First-principles data

crystal & space group & case & method & remark & result \\
\hline
ZrFeNiSi$_{2}$ & No. 119 & - & MACE-MPA-0 (machine-learned potential) & - & bulk modulus 166 GPa \\
Ru3Ir & Pmmn & (100) surface, 4.3 Å film & DFT (LDA) & - & work function 5.44 eV \\
Pb$_{2}$CuO$_{2}$F$_{2}$ & No. 69 & - & DFT (r2SCAN) & - & volume 15.1 Å³ per atom \\
RhCo$_{3}$Al$_{4}$ & No. 123 & neutral cobalt monovacancy (site 1 of 2), supercell size: 32 atoms, reference: pure elements & DFT (r2SCAN) & doubtful: the cells may be in different spin or electronic states, so their differences needn't come from the stated change & formation energy 1.12 eV \\
CoGaSn & No. 46 & - & DFT (r2SCAN) & - & volume 16.0 Å³ per atom \\
Mg3Sc4Cu & P4/mmm & - & MACE-MPA-0 (machine-learned potential) & - & lowest optical phonon at the zone centre (negative if imaginary) 63.33 cm⁻¹ \\
Ti$_{2}$Cu$_{3}$Al$_{3}$ & No. 47 & neutral aluminum monovacancy (site 2 of 3), 32-atom host supercell & DFT (r2SCAN) & - & mean outward shift of the defect site's first shell of neighbours -0.012 Å; largest shift of a host atom 0.197 Å \\
CoAg$_{3}$Cu$_{2}$(11$\bar{2}$0) surface & No. 156 & 6.8 Å thick film & DFT-PBEsol & - & magnetic moment 0.29 μB per atom \\
KMgAuSe$_{2}$ & No. 13 & neutral magnesium self-interstitial, supercell size: 30 atoms, reference: pure elements & DFT-PBEsol & - & formation energy 0.38 eV \\
Hf$_{6}$PtTe$_{2}$ & No. 157 & neutral antisite tellurium on the hafnium sublattice (11-fold site), 27-atom host supercell & DFT (r2SCAN) & - & mean outward shift of the defect site's first shell of neighbours 0.026 Å; largest shift of a host atom 0.358 Å \\
Pt6PdNi8 & C2/m & - & hybrid DFT (HSE06) & doubtful: the cells may be in different spin or electronic states, so their differences needn't come from the stated change & density of states within about 0.4 eV of the Fermi level 0.361 states/eV per atom; spin polarisation near the Fermi level -33.33 %; largest spin moment on one atom 1.283 μB \\
Rb2TeN2 & C2/c & C substituting for N, 1 in 12 & DFT (r2SCAN) & doubtful: the cell isn't fully relaxed & net spin moment of the cell 1 μB; largest spin moment on one atom 0.162 μB \\
Ca$_{6}$NiAs$_{2}$ & No. 189 & - & DFT (r2SCAN) & - & formation energy -0.72 eV per atom \\
SnGe$_{2}$S$_{3}$ & No. 11 & - & DFT-PBEsol & - & density 4.548 g/cm³; mean distance to the nearest neighbour 2.454 Å; lattice constant a 5.553 Å; lattice constant b 3.724 Å; lattice constant c 12.79 Å; β of the conventional cell 96.15 ° \\
Ti$_{4}$NbAl$_{11}$ & No. 99 & neutral aluminum monovacancy (site 4 of 7), supercell size: 64 atoms, reference: pure elements & PET-MAD-S 1.6 (machine-learned potential) & - & formation energy 2.13 eV \\
Ta$_{3}$Ge$_{2}$(100) surface & No. 127 & 13.6 Å thick film & DFT (r2SCAN) & - & surface energy 2.13 J/m² \\
Cs$_{2}$NiCl$_{5}$ & No. 107 & - & WC & - & magnetic moment 0.12 μB per atom \\
Ni6BSi2 & P31m & Ge substituting for Si, 1 in 6 & hybrid DFT (HSE06) & - & substitution energy 0.77 eV \\
VCoAs & No. 62 & - & DFT-PBEsol & - & density of states within about 0.4 eV of the Fermi level 0.913 states/eV per atom; spin polarisation near the Fermi level 20.52 %; largest spin moment on one atom 0.606 μB \\
Y2MnPt3Si4 & P-4m2 & neutral Si-on-Pt antisite (4-fold site), 30-atom cell & PBEsol+DMFT & - & largest lasting moment of a d shell in the paramagnet 2.612 μB; largest instantaneous moment of a d shell 3.001 μB \\
AgInS2 & Pmn21 & (100) surface, 6.2 Å film & DFT (r2SCAN) & - & electron affinity 4.33 eV \\
Ti$_{2}$V$_{3}$Fe & No. 166 & titanium-site niobium, Nb doping level: 12.5% & DFT (r2SCAN) & - & density of states within about 0.4 eV of the Fermi level 0.872 states/eV per atom \\
In$_{2}$Al$_{2}$N$_{3}$P & No. 6 & neutral phosphorus monovacancy (next to 2 Al and 2 In), 32-atom host supercell & OFR2 & - & calculated gap between filled and empty levels 0.000 eV \\
BaMg$_{2}$Ga$_{6}$(100) surface & No. 71 & 4.3 Å thick film & AM05 & - & density of states within about 0.2 eV of the Fermi level 0.304 states/eV per atom \\